Computed values

Mg5Au2Sn2 (Cmce) by r2SCAN → reflectance at 450 nm 79 %, reflectance at 550 nm 79 %, reflectance at 633 nm 78 %, reflectance at 650 nm 77 %
Ca3NiIn3Sn2 (P-62m) by r2SCAN → reflectance at 450 nm 52 %, reflectance at 550 nm 55 %, reflectance at 633 nm 63 %, reflectance at 650 nm 63 %